grain-boundary diffusion of Zn along the (112̄2)[11̄00] symmetric tilt boundary of hcp Ru by DFT-PBEsol (remark: the same calculation in r2SCAN missed its lab check) -> solute segregation energy from the preferred site in bulk ruthenium (negative for binding) -0.36 eV
(111) surface of TiN with a full NH overlayer where the next nitrogen layer would lie, Al atom (in AlCl2; bonded to 2 Cl, and to 2 N of the surface) of the adsorbed product of the step N-H* + AlCl3 → N-AlCl2* + HCl, at a coverage of 1.08/nm² by RPBE ΔSCF on r2SCAN+rVV10 geometries (remark: its lab check passed, but had no case like this; an idealized termination; its calibration, in a metal, may not carry over; the product may have lower forms) -> Al 2p3/2 BE (vs. EF, one-point calibration to experiment) 74.15 eV
Si(111), with one OH on each top Si atom, reaction O-H* + Ti(NMe2)4 → O-Ti(NMe2)3* + HNMe2 (first ligand exchange), 1.15 nm² surface cell by RPBE//r2SCAN+rVV10 (remark: r2SCAN+rVV10 missed its lab check on barriers; the saddle may be that of another motion) -> Ea, measured from an intermediate 0.25 eV, ΔETS (vs. separated reactants) 0.74 eV, reverse activation barrier, highest minimum-to-saddle-point rise 0.11 eV, overall barrier height including desorption, max(Ej − Ei) over all states i and later states j 0.74 eV
the reaction MoCp(CO)2(NO)* → Mo(cyclo[CCHCHCHCH])(CO)2(NO)* + H* on Mo(321) precovered with 10.8 NH per nm², 1.67 nm² cell by harmonic transition-state theory on optB88-vdW//rev-vdW-DF2 (remark: the same calculation in rev-vdW-DF2 missed its lab check on clean surfaces' barriers; the barrier may be far too high, as the path may not begin at the reactant's lowest pose; may be too fast, as any rise to the separated fragments isn't counted) -> common logarithm of the reaction probability per surface collision from the gas phase at 300 °C, layer blocking not included -2.2
amorphous InGaO_x (In/Ga = 1/5), O atom (bonded to 3 Ga; 3.92 Å from the defect) at interstitial H (charge -1; as a hydroxyl; nearest metals Ga at 2.5 Å, Ga at 2.6 Å, Ga at 2.8 Å, Ga at 3.0 Å and Ga at 3.2 Å) by DFT-r2SCAN (remark: such values missed their lab check; a learned potential made the glass; metals trap two of the electrons, and in HSE06 such forms are almost never as stable as charge +1; includes a lasting rearrangement of the glass) -> oxygen-17 quadrupolar coupling C_Q 3.34 MHz, electric-field-gradient (EFG) asymmetry η 0.55
monoclinic HfO₂, nitrogen–niobium complex (Nᵢ–Nb_{Hf}), charge -1, spin 1/2, about C1 symmetry, nucleus: O with 1 N at 1.43 Å, 1 Nb at 2.00 Å and 3 Hf at 2.44 to 2.86 Å, part of the defect, 2.0 Å from the atom with the most spin by r2SCAN on HSE06 geometries (remark: this charge is never the stable one; in a test radical the isotropic part was over 25% off the all-electron value) -> a_iso(¹⁷O) 0.40 MHz, anisotropic ¹⁷O hyperfine coupling constant b (A∥ = a + 2b) 2.82 MHz
hafnon (HfO₄Si), palladium replacing silicon (Pd_{Si}) by DFT-HSE06 -> most positive stable charge state 1 e, lowest stable net charge -4 e
α-quartz O₂Si, sulfur–sulfur complex (S_{O}–S_{O}), charge +1, spin 1/2, about C2 symmetry, nucleus: S with 2 Si at 2.13 to 2.15 Å, part of the defect and with the most spin, mean of 2 alike by DFT-HSE06 (remark: the isotropic part lacks core polarization) -> isotropic ³³S hyperfine constant 64.8 MHz, uniaxial hyperfine constant (A∥ − a)/2 of sulfur-33 46.7 MHz
hexagonal MoP [P6̄m2, #187], titanium diffusion via vacancies, substitutional on the Mo site, paired with V_Mo by DFT-r2SCAN (remark: this method missed its lab check; a structure wasn't relaxed in its final electronic state; a saddle isn't fully relaxed) -> Q at fixed vacancy concentration 3.96 eV
bixbyite In2O3 [Ia-3], Cd on In's site, C2-symmetric In site, charge -1, no free-carrier scattering, 1e20 defects/cm³, 300 K, relaxation-time approximation by PBEsol (partly with r2SCAN force constants) + T-matrix and Boltzmann transport (remark: the same calculation in r2SCAN missed its lab check on dopants that give free carriers; the defect's scattering is probably a little low) -> phonon frequency at 50% thermal conductivity accumulation 1.5 THz, phonon mean free path ℓ at which the normalised accumulated κ is 50% 130 nm
rutile SnO2 [P42/mnm], C on O's site, net spin 0 μB at charge 0 and 1 μB at charge -1 by DFT-r2SCAN (remark: one charge is never the lowest (negative U); a lower electronic state was found; such energies were too low in their lab check) -> vertical electron photoionization energy of the defect in charge state -1 1.30 eV, vertical emission energy for radiative capture of a hole by the defect in charge state -1 0.48 eV
Ga vacancy (V_Ga) near the heterojunction of pseudomorphic Al₀.₅Ga₀.₅N with GaN(0001), 1.0 Å into the GaN from interface 1 (Ga-face (0001) GaN against Al₀.₅Ga₀.₅N), site bonded to 4 N by DFT-HSE06 (remark: one site in one model; a metastable level; the defect moves or rebonds away from this site; includes a wider rearrangement of the stack; this method missed its lab check; includes rebonding) -> vertical transition level relative to the valence band maximum of GaN, q = +3 → +2 2.13 eV, E_relax after vertical transition (+3 → +2) 1.19 eV, vertical transition level relative to the valence band maximum of GaN, q = +2 → +3 -0.24 eV, E_relax after vertical transition (+2 → +3) 1.18 eV, 1D configuration coordinate offset ΔQ, charge states +3/+2 13.4 amu^½ Å
tetragonal AsNb [I4₁md, #109], substrate-free layer, 1.13 nm thick, parallel to the (112) plane, 10 atomic layers thick, inequivalent surfaces, Nb-terminated top covered by an ordered chlorine overlayer at 3.2 atoms nm⁻² by PBEsol on rescaled r2SCAN geometries (remark: functionals differ widely on its moments) -> maximum atomic magnetic moment 0.22 μ_B, algebraically smallest magnetic moment on any atom (largest moment defined as positive) -0.01 μ_B, net total of the atom-resolved magnetic moments (21-atom cell) 0.33 μ_B
the reaction Rh(hfac)(CO)2(g) + 3 NH3(g) → Rh(s) + 3 HCN(g) + 4 CO(g) + 1/2 H2(g) + 6 HF(g), hfac: hexafluoroacetylacetonate by r2SCAN+rVV10//rev-vdW-DF2 (remark: this method missed its lab check, putting depositions too far uphill) -> reaction energy from total electronic energies 7.62 eV, reaction free energy at 200 °C with each gas at 1 bar -0.16 eV, reaction free energy at 300 °C with each gas at 1 bar -1.60 eV, reaction free energy at 400 °C with each gas at 1 bar -3.04 eV
gas-phase protolysis SiH3N(CH3)2 + (CH3)2NNH2 → SiH2(N(CH3)2)(NHN(CH3)2) + H2 by transition-state theory with Eckart tunneling on PW6B95-D3(BJ)//ωB97X-D3(BJ) (remark: the same calculation in ωB97M-V missed its lab check on rates) -> common logarithm of the high-pressure limiting rate coefficient in cm³ molecule⁻¹ s⁻¹ at 100 °C -35.1, common logarithm of the high-pressure limiting rate coefficient in cm³ molecule⁻¹ s⁻¹ at 200 °C -31.3, common logarithm of the high-pressure limiting rate coefficient in cm³ molecule⁻¹ s⁻¹ at 300 °C -28.7, common logarithm of the high-pressure limiting rate coefficient in cm³ molecule⁻¹ s⁻¹ at 400 °C -26.8
bixbyite O₃Y₂, hydrogen–germanium complex (Hᵢ–Ge_{Y}), charge -1, spin 1/2, on the Y site with 6 O at a mean 2.28 Å, about C1 symmetry, nucleus: O with 1 Ge at 1.92 Å and 3 Y at 2.23 to 2.39 Å, 1.92 Å from the atom with the most spin by r2SCAN on HSE06 geometries (remark: this charge is never the stable one; in a test radical the isotropic part was over 25% off the all-electron value) -> a_iso(¹⁷O) -10.5 MHz, anisotropic ¹⁷O hyperfine coupling constant b (A∥ = a + 2b) -7.82 MHz
monoclinic O₂Zr, titanium–fluorine complex (Ti_{Zr}–F_{O}), lowest formation energy configuration for each q by DFT-HSE06 (remark: not checked against measurements) -> (0/+1) charge transition level above the VBM 3.43 eV, pressure coefficient of ε(+1/0) − EV 11 meV/GPa, ∂(E_CBM − ε(+1/0))/∂P -15 meV/GPa
gaseous In(NCO)2, name: bis(isocyanato)indium by binary-encounter-Bethe (BEB) theory on G0W0 levels//ωB97X-D3(BJ) (remark: not checked against measurements) -> Maxwell-averaged electron ionisation rate coefficient ⟨σv⟩ at Te = 2 eV 2.5e-16 m³/s, Maxwell-averaged electron ionisation rate coefficient ⟨σv⟩ at Te = 3 eV 2.1e-15 m³/s, Maxwell-averaged electron ionisation rate coefficient ⟨σv⟩ at Te = 5 eV 1.4e-14 m³/s, Maxwell-averaged electron ionisation rate coefficient ⟨σv⟩ at Te = 10 eV 8e-14 m³/s
amorphous InGaZnO₄ surface carrying 6.9 × 10¹⁴ OH/cm², band of the antisymmetric Zn-O stretch of O bonded to Hf and two Zn (one mode per cell) at the reacting site before the step O-HfCl3* + H2O → O-HfCl2(OH)* + HCl (earlier: HfCl4 binds at O-H and loses Cl as HCl), 1.2 nm² supercell by rev-vdW-DF2 (remark: one small patch, and a learned potential made the glass; other bonds also changed, which the equation doesn't show) -> ⟨d⟩ of the stretching bonds 1.979 Å
the aqueous cleavage of the Si-Si bond of Si(SiH3)(OH)2-SiH3 (a cluster model of silicon) by water, 2 further explicit waters, in pure water, an alternative to the lowest path found, direct path with no adduct by LC-ωPBE-D3(BJ)/SMD//B3LYP-D4 (remark: this method missed its lab check) -> Gibbs free energy barrier at 25 °C (largest rise from the reactants or any preceding minimum) 115.4 kJ mol⁻¹
initially bare W(110), after adsorbing 10.6 I per nm², 0.85 nm² cell by r2SCAN+rVV10 (remark: a rebuilt layer, which a real surface needn't reach) -> pre-modification mean Bader charge of surface W that becomes bonded to 1 added I -0.07 e, avg. Bader partial charge, surface W carrying 1 added I, after modification 0.15 e, average initial length of the W–W back bonds left unbroken by the modification, for surface W atoms that bond to 1 added I 2.717 Å, avg. W-W back bond length, modified surface, intact bonds, surface W with 1 added I 2.724 Å
wurtzite AlN [P6₃mc, #186], nitrogen on the aluminum site (N_{Al}), charge +1, Cs symmetry, atom: the defect's N, with 3 N as neighbours by PBEsol at r2SCAN's lattice -> Einstein frequency along the stiffest axis (all other atoms fixed) 715 1/cm
Si₃N₄ on the polar planes of Al₀.₂₅Ga₀.₇₅N, N atom (bonded to 3 Si at 1.69 to 1.83 Å; 1.4 Å from the defect's centre; 3.6 Å into the amorphous Si3N4 from the interface at the N face (000-1) of Al0.25Ga0.75N) at an N vacancy (charge +3; 2.3 Å into the amorphous Si3N4 from the interface at the N face (000-1) of Al0.25Ga0.75N) in a stack by DFT-HSE06 (remark: one small model of the interface; includes a wider rearrangement of the stack; atoms move off their sites; the defect has rebonded away from its first site; a lower structure may be missing) -> q_N (IAO, ground state) -1.07 e
first transition structure for hydrolytic scission of the Si-O bond of SiH(GeH₃)₂-OH, a molecular model of SiGe, in water, 3 further explicit waters, in pure water, associative path; at this point: Si-O forms and 2 H transfers by ωB97M-V/SMD//B3LYP-D4 -> Wiberg bond index of the Si–O bond to the leaving group 0.66, IAO-derived charge of the silicon center 1.03 e, IAO charge on the leaving O -0.87 e, Wiberg index for the partially formed Si-O bond 0.52
a single Ni adatom at a B step (with a triangular microfacet) of Co(0001) by r2SCAN+rVV10 (remark: this method missed its lab check on barriers) -> diffusion barrier for hops on the terrace above the step 0.030 eV, Ea for hopping along the step foot 0.308 eV, activation energy for hopping down over the step edge, starting at the upper edge 0.659 eV, ES barrier for descent by hopping, E_saddle(step) − E_saddle(terrace) 0.653 eV, Eex for descent of the step (from the upper edge) 0.053 eV, saddle-point energy for step descent by exchange relative to the terrace-diffusion saddle point 0.046 eV
SiO2 on 4H-SiC(11-20), Si atom (bonded to 2 O at 1.63 to 1.77 Å and 2 C at 1.86 to 1.88 Å; 3.2 Å from the defect's centre; 0.7 Å into the 4H-SiC from the interface) at a Si vacancy (charge +1; spin moment 1 μB; 0.7 Å into the 4H-SiC from the interface) in a stack by PBEsol ΔSCF on HSE06 geometries (remark: atoms' shifts narrowly missed their lab check; one small model of the interface; includes a wider rearrangement of the stack; atoms move off their sites; the frozen core made Si's shifts 12% too large in test molecules) -> initial-state (IS) core-level shift ΔEIS of Si 2p, with the mean binding energy inside defect-free 4H-SiC taken as zero 1.64 eV, final-state shift ΔE_final(Si 2p) vs. the mean line inside defect-free 4H-SiC 0.39 eV
cubic Ni₃Si [Pm3̄m, #221], calcium replacing silicon (Ca_{Si}), chemical-potential range limited by precipitation of the pure elements or by vacancies forming spontaneously, without other compounds as competing phases by DFT-r2SCAN (remark: not checked against measurements) -> solution energy of Ca under Ni-rich conditions, relative to bulk Ca 1.63 eV, solution energy of Ca under Si-rich conditions, relative to bulk Ca 3.37 eV
Ga-doped MgZnO₂ (Pmc2₁) with 3.12% of the Zn sites replaced by Ga (6.6×10²⁰ cm⁻³), ordered alloy, neutral dopants in a periodic supercell, undoped r2SCAN lattice parameters, without SOC by DFT-r2SCAN (remark: not checked against measurements) -> EF relative to the CB edge (undoped host, rigid bands, equal number of added electrons) 0.752 eV, electronic density of states at EF from the undoped band structure, rigidly filled with the same number of conduction electrons 1.6e+21 per eV per cm³
bilayer of GaSe-type Ga2SSe (S-Ga-Ga-Se from the bottom) on PtSe2 in AbC AccA stacking, stacking written from the bottom layer up, anion sites capitalized, lattice mismatch fully accommodated by strain by DFT (LDA) (remark: not checked against measurements) -> calculated energy gap 1.20 eV
gas-phase dissociative electron attachment e⁻ + Sb(tBu)Cl₂ → SbCl₂⁻ + tBu by ωB97M-V//ωB97X-D3(BJ) (remark: not checked against measurements; a ground state's spin is unsure) -> thermochemical threshold at 0 K 0.36 eV
bare zinc-blende ZnS(110), etch step HCl(g) → Cl (on 1 Zn) + H (on 1 S), with the surface's Zn-S parted (HCl splitting its H-Cl bond, starting over Zn and S), 1.22 nm² supercell by RPBE//r2SCAN+rVV10 (remark: not checked against measurements; a lower path may exist) -> activation barrier relative to the adsorbed reactants 0.58 eV, ΔETS vs. isolated reactants 0.50 eV, Ea (reverse) 0.28 eV
Al_4 cluster on β-Si₃N₄(101̄0) with 4.5 NH₂ and 4.5 NH groups per nm², most stable 3D or vertical isomer by r2SCAN+rVV10 (remark: may include a change of the surface itself) -> r_min(Al-Al) within the cluster 2.48 Å, distance to the nearest surface N atom 2.01 Å, sum of the Bader charges of the cluster atoms 0.47 e, net spin magnetisation of the cluster by Hirshfeld partitioning 0.0 μ_B, adhesion energy from a single-point free-cluster reference at the supported geometry (positive if bound) 2.81 eV